formula & case & functional & remark & result \\
\hline
single oxygen vacancy with an added NH unit near the amorphous Al$_2$O$_3$/amorphous SiO$_2$ heterointerface & 1.2 Å into the a-Al$_2$O$_3$ from interface 1 & HSE06 & one site in one model; not checked against measurements & binding energy (positive if bound) relative to a free NH radical (charge 0 before and after) 6.73 eV; binding energy (positive if bound) relative to a free NH radical (Fermi level at the CBM of amorphous Al2O3) 6.73 eV \\
an O vacancy with added NH near the interface of orthorhombic Hf0.5Zr0.5O2(100) on amorphous Al2O3 & 0.0 Å into the amorphous Al2O3 from interface 1 & HSE06 & one site in one model; a lower structure may be missing; not checked against measurements & binding energy (positive if bound) relative to a free NH radical (Fermi level at mid-gap of orthorhombic Hf0.5Zr0.5O2) 3.36 eV \\